Simulation summary

the aqueous equilibrium [VO(H2O)5]²⁺ + C6H4O2²⁻ ⇌ [VO(C6H4O2)(H2O)3] + 2 H2O, ligand, in any protonation state: catecholate | PBE0-D3(BJ)/SMD//B3LYP-D4 with no outer waters (remark: the same calculation in ωB97M-V/SMD missed its lab check; the method's mean absolute error on like measurements is 10.0 log units) | log10 of the binding constant at 25 °C: 40.8
hydroxylated α-cristobalite SiO$_2$(101) (single silanols, 4.9 OH/nm²), band of the Si-O stretch of OH bonded to Ru and Si (one mode per cell) at the reacting site after the step O-Ru(C5H5)* + H2O → O-Ru(OH)* + CpH (earlier: RuCp2 binds at O-H and loses Cp as CpH), 1.6 nm² surface cell | DFT-PBEsol (remark: such values missed their lab check in r2SCAN+rVV10; the product may have lower forms) | harmonic wavenumber: 823 cm-1
hexagonal La2O3 (P-3m1), Al on La's site, charge -1, spin 1/2, about Cs symmetry, nucleus: La with 7 O at 2.35 to 2.70 Å, 8.62 Å from the atom with the most spin | r2SCAN on HSE06 geometries (remark: hardly checked against measurements for such a metal; the cell is far too small for this state; the orbital term is left out, and may be large; the isotropic part lacks core polarization) | isotropic ¹³⁹La hyperfine coupling a: 13.0 MHz | axial ¹³⁹La hyperfine coupling b (A∥ = a + 2b): -0.31 MHz
amorphous multicomponent oxide with In, Ga and Zn cations in a mole ratio of 2:3:1, Ga atom (bonded to 5 O; 3.98 Å from the defect) at an O vacancy (charge +2; the missing O was bonded to 1 In and 2 Ga; nearest metals Ga at 1.9 Å, Ga at 2.3 Å, In at 2.5 Å, In at 3.0 Å and Ga at 3.2 Å) | DFT-r2SCAN (remark: such values missed their lab check; a learned potential made the glass) | quadrupole coupling C_Q of ⁷¹Ga: 17.0 MHz | field-gradient asymmetry η: 0.59
rutile (titanium dioxide), cobalt at the titanium position (Co$_\text{Ti}$), total magnetization (μB): 2 for q = +1, 1 for q = 0 | DFT-r2SCAN (remark: one charge is never the lowest (negative U); the same atoms are lower as another defect; one charge would lose its carrier to a band; depends on the cell's size; the host itself traps this carrier about as well; this method missed its lab check) | transition level above valence band (+1/0): -0.05 eV | transition level below conduction band (+1/0): 2.27 eV
Pt(111) (clean surface), ordered monolayer of the alkyne C20H38 (R-C≡CH → RCC* + ½ H2, R = octadecyl), 4.28 molecules per square nanometre, with 2 in the computational cell | r2SCAN+rVV10 on rev-vdW-DF2 geometries (remark: not checked against measurements) | work function of the uncoated surface: 5.84 eV
InGaZnO4 (P2/m), N on O's site next to a vacancy of In, Ga and Zn ordered in rows, charge +1, spin 1/2, on the In site with 6 O at a mean 2.19 Å and the O site with 1 Ga and 3 In at a mean 2.15 Å, about C1 symmetry, nucleus: Zn with 4 O at 1.93 to 2.16 Å, 3.84 Å from the atom with the most spin | DD-PBE0 on HSE06 geometries (remark: the isotropic part lacks core polarization) | isotropic ⁶⁷Zn hyperfine coupling a: 1.73 MHz | axial ⁶⁷Zn hyperfine coupling b (A∥ = a + 2b): 0.25 MHz
gas-phase reaction MoO(OH)Cl$_3$ + H$_2$O → MoO(OH)$_2$Cl$_2$ + HCl | ωB97X-D3(BJ) | reaction entropy at 298 K and 1 bar: -15.7 J/(mol K) | zero-point contribution to the reaction enthalpy: -3.8 kJ/mol
tetragonal ZrSiO$_4$ (zirconium silicate) (I4$_1$/amd), nitrogen at the oxygen position paired with phosphorus at the silicon position (N$_\text{O}$–P$_\text{Si}$), charge -1, spin 1/2, about C1 symmetry, nucleus: Zr with 8 O at 2.20 to 2.32 Å, with the most spin | DFT-HSE06 (remark: hardly checked against measurements for such a metal; this charge is never the stable one; much of the isotropic part may be the PAW potential's error; the isotropic part is numerically unsure by about 3 MHz; the orbital term is left out, and may be large; the isotropic part lacks core polarization) | isotropic ⁹¹Zr hyperfine coupling a: 163 MHz
(NH$_2$ + H)/AlN(10$\bar{1}$0) (one Al-NH$_2$ bond per top Al, one N-H bond per top N), surface N atom (bonded to 3 H and Al; donating 2 H bonds to Cl, donating an H bond to N; 0.1 Å above the adsorbate-free surface's top heavy atom) beside the adsorbed product of the step N-H* + TiCl4 → N-TiCl3* + HCl, surface coverage 1.08 nm⁻² | r2SCAN ΔSCF on r2SCAN+rVV10 geometries (remark: its lab check passed, but had no case like this; the product may have lower forms) | core-level N 1s binding energy (from the vacuum level of the adsorbate-free surface, calibrated to one measured line): 404.09 eV | core-level N 1s binding-energy shift (relative to the substrate's own line): 3.22 eV | initial-state part of the N 1s shift (relative to the substrate's own line): 1.94 eV | final-state (screening) part of the N 1s shift (relative to the substrate's own line): 1.28 eV
interstitial-type O defect near the boundary of non-crystalline Al$_2$O$_3$ on non-crystalline SiO$_2$, in amorphous Al$_2$O$_3$, 4.7 Å away from interface 1, relaxed coordination 2 × Al + 1 × O in charge state +1 and 3 × Al in charge state -2 | DFT-HSE06 (remark: one site in one model; a metastable level; includes a wider rearrangement of the stack; not converged with the cell's size; this method missed its lab check) | transition level above valence band of amorphous Al2O3 (0/-1): 2.35 eV | transition level below conduction band of amorphous Al2O3 (0/-1): 3.08 eV | transition level above valence band of amorphous SiO2 (0/-1): 2.87 eV | transition level below conduction band of amorphous SiO2 (0/-1): 4.60 eV
NH$_2$/TiO$_2$-terminated tetragonal SrTiO$_3$(001) (clean), molecular adsorbate, areal density 0.83 nm⁻² | r2SCAN+rVV10 (remark: the real surface's reconstruction is left out) | deformation energy of the surface: 0.21 eV | deformation energy of the adsorbate: 0.04 eV | interaction energy of the deformed adsorbate and surface: -1.45 eV | nonlocal dispersion term of the adsorption energy: -0.12 eV | zero-point energy change on adsorption: 0.15 eV | highest harmonic wavenumber of the adsorbate: 3585 cm-1
H on hfac-precovered Rh(111) (1.3 hfac nm⁻²), 1.57 nm² cell, hfac: hexafluoroacetylacetonate | rev-vdW-DF2 (remark: this method missed its lab check on clean surfaces; the clean surface's cell may differ in width) | change in adsorption energy from the clean surface (positive if weaker): 0.02 eV
MgO (Fm-3m), Hg on Mg's site, charge -1, spin 1/2, about Oh symmetry, nucleus: O with 6 Mg at 2.10 to 2.11 Å, 3.64 Å from the atom with the most spin, mean of 8 alike | DD-PBE0 on HSE06 geometries | isotropic ¹⁷O hyperfine coupling a: -5.78 MHz | axial ¹⁷O hyperfine coupling b (A∥ = a + 2b): -0.31 MHz | quadrupole coupling eQVzz/h of ¹⁷O: -0.02 MHz | net spin on the atom (in its Voronoi cell): 0.002 electrons
hafnon (hafnium silicate), fluorine at the oxygen position paired with a silicon antisite on the hafnium site (F$_\text{O}$–Si$_\text{Hf}$), defect charge of +1 | DFT-r2SCAN (remark: such values missed their lab check) | initial-state O 1s binding-energy shift from the perfect crystal (one atom 3.7 Å from the defect's centre): 0.56 eV | initial-state O 1s binding-energy shift from the perfect crystal (mean over 2 atoms 3.8 Å from the defect's centre): 0.41 eV
reaction Ta(N(CH3)2)5(NH2)* → Ta(HN(CH3)2)(N(CH3)2)4(NH)* on N-terminated ε-TaN(10-11) | r2SCAN+rVV10//rev-vdW-DF2 (remark: the same calculation in rev-vdW-DF2 missed its lab check; only an estimate, as no saddle converged; further bonds break past the saddle) | activation barrier from the adsorbed reactant: 1.42 eV
surface reaction cyclo[C(CH$_2$CH$_3$)(SiI)CHCHCHCH](ads) → EtCp(ads) + SiI(ads) on CoSi$_2$(110) with mixed Co/Si termination | harmonic transition-state theory on rev-vdW-DF2 (remark: this method missed its lab check on barriers; the barrier may be too low, as DFT didn't follow the whole path) | log10 of the forward rate constant in s⁻¹ (200 °C): 6.3 | log10 of the forward rate constant in s⁻¹ (300 °C): 7.5 | log10 of the forward rate constant in s⁻¹ (400 °C): 8.4 | log10 of the backward rate constant in s⁻¹ (300 °C, per site at unit coverages): 3.4
GaF$_3$(01$\bar{1}$2), fivefold site, reaction Ga(PEt3)* + 3 F* → Ga vacancy + GaF3(PEt3)(g) at a top Ga atom (originally bonded to 5 F), 2.01 nm² supercell | ωB97M-V//r2SCAN+rVV10 (remark: not checked against measurements; a state may be metastable) | desorption energy of the etch product: 5.18 eV
ZB GaAs, Tc on Ga's site, charge 0, atom: As with 1 Tc at 2.39 Å and 3 Ga at 2.47 Å, 2.4 Å from the defect | PBEsol ΔSCF on r2SCAN geometries (remark: such values missed their lab check; one k-point can split like atoms by about 0.3 eV) | core-level As 3d binding-energy shift (relative to the perfect crystal): -0.13 eV
amorphous gallium zinc oxide with an atomic Ga:Zn ratio of 2:1, O atom (bonded to 2 Ga and 1 Zn; 3.99 Å from the defect) at interstitial H (charge -1; as H on metal; nearest metals Zn at 1.6 Å, Ga at 1.8 Å, Ga at 2.9 Å, Zn at 3.1 Å and Zn at 3.2 Å) | HSE06 on r2SCAN geometries (remark: such values missed their lab check; a learned potential made the glass; usually not the lowest form at this charge) | quadrupole coupling C_Q of ¹⁷O: -5.19 MHz
V2AlC (P63/mmc), Fe migration by the vacancy mechanism, on Al's site, paired with a vacancy of Al | RPBE on r2SCAN geometries (remark: not checked against measurements) | solute-vacancy binding energy (positive if they attract): -0.07 eV
bare monoclinic ZrO2(-111), surface O atom (bonded to H and 2 Zr; 0.1 Å above the adsorbate-free surface's top heavy atom) beside reacted SiMe3(OH) (split into C3H9OSi (on Zr) and H (on O)), coverage 0.75 per nm² | HSE06 ΔSCF on r2SCAN+rVV10 geometries (remark: its lab check passed, but had no case like this; other products may be lower) | core-level O 1s binding energy (from the vacuum level of the adsorbate-free surface, calibrated to one measured line): 536.56 eV | core-level O 1s binding-energy shift (relative to the substrate's own line): 1.38 eV
SiO2 on GaN(1-100), Ga atom (bonded to 1 O at 1.87 Å and 3 N at 1.92 to 2.07 Å; 2.7 Å from the defect's centre; 1.6 Å into the GaN from the interface) at an N vacancy with added 2 H (charge +1; 0.3 Å into the amorphous SiO2 from the interface) in a stack | r2SCAN ΔSCF on HSE06 geometries (remark: atoms' shifts narrowly missed their lab check; one small model of the interface; atoms move off their sites; a lower structure may be missing) | core-level Ga 2p binding-energy shift (relative to the same atom without the defect): 0.21 eV
a parallel bilayer of CaI2 in AbC AbC stacking, sites lettered from the bottom, anions in capitals | rev-vdW-DF2 with spin-orbit coupling (remark: not checked against measurements) | valence band maximum relative to the vacuum above (at Γ): -6.425 eV | share of the valence band maximum on layer 1 from the bottom: 50 % | share of the valence band maximum on layer 2 from the bottom: 50 % | conduction band minimum relative to the vacuum above (at M): -3.085 eV | share of the conduction band minimum on layer 1 from the bottom: 50 % | share of the conduction band minimum on layer 2 from the bottom: 50 %